Relaxed structures from a DFT study of the gas-phase reaction Hf(MeCp)2(CH3)2 + SiH(NH2)3 → HfH(MeCp)(CH3)2 + Si(NH2)3(cyclo[C(CH3)CHCHCHCH]); second reactant: a molecular model of a hydride on nitride, surface modeled: silicon nitride

They can include metastable forms and fragments. Learned potentials proposed many of the starting structures.

A free molecule (8 C, 14 H and 1 Hf atoms, singlet), relaxed in ωB97X-D3(BJ):
23
pbc="F F F"
Hf -0.236 0.215 0.865
C -2.224 0.705 1.729
H -2.83 -0.179 1.995
H -2.039 1.268 2.667
H -2.848 1.35 1.085
C 0.735 2.19 0.563
H 0.839 2.645 1.569
H 0.126 2.887 -0.042
H 1.743 2.157 0.115
C 2.415 -0.815 -1.133
H 2.708 0.195 -1.452
H 2.816 -1.532 -1.868
H 2.898 -1.026 -0.166
C 0.92 -0.939 -1.032
C 0.208 -1.943 -0.321
H 0.658 -2.763 0.237
C -1.182 -1.685 -0.457
H -1.99 -2.264 -0.008
C -1.336 -0.518 -1.241
H -2.282 -0.047 -1.51
C -0.038 -0.058 -1.598
H 0.191 0.826 -2.194
H 0.749 -0.67 2.198

The products' complex (14 C, 27 H, 1 Hf, 3 N and 1 Si atoms, singlet), relaxed in ωB97X-D3(BJ):
46
pbc="F F F"
Hf -0.827 0.279 -1.347
C 0.632 2.061 -1.709
H 0.672 2.844 -0.93
H 0.22 2.568 -2.602
H 1.678 1.811 -1.976
C -2.745 1.506 -1.33
H -2.8 2.253 -0.518
H -3.615 0.834 -1.2
H -2.916 2.052 -2.276
C 0.581 -2.915 -2.133
H 1.64 -2.646 -1.999
H 0.551 -3.793 -2.799
H 0.166 -3.226 -1.161
C -0.207 -1.777 -2.72
C 0.308 -0.65 -3.406
H 1.364 -0.423 -3.556
C -0.783 0.141 -3.851
H -0.711 1.083 -4.394
C -1.977 -0.498 -3.445
H -2.989 -0.136 -3.62
C -1.624 -1.672 -2.736
H -2.313 -2.376 -2.272
C 2.296 -1.092 2.979
H 2.355 -1.595 3.956
H 2.378 -1.862 2.196
H 3.162 -0.42 2.878
C 0.977 -0.318 2.858
C 0.731 0.771 3.857
H 1.474 1.521 4.14
C -0.542 0.677 4.32
H -1.021 1.359 5.026
C -1.178 -0.494 3.724
H -2.206 -0.814 3.911
C -0.29 -1.109 2.9
H -0.473 -2.002 2.301
N 2.179 1.768 1.171
H 2.362 2.333 1.985
H 2.348 2.283 0.32
Si 0.926 0.609 1.203
H -1.291 -1.065 -0.051
N 1.202 -0.467 -0.153
H 1.055 -1.451 0.016
H 2.074 -0.323 -0.644
N -0.662 1.25 0.865
H -1.424 0.866 1.41
H -0.736 2.256 0.812
